Calculations on a (001)-oriented surface of CaI2 (calcium iodide) (space group Pnnm) (9.1 Å film) with HSE06@PBE yield an ionization energy of 6.89 eV.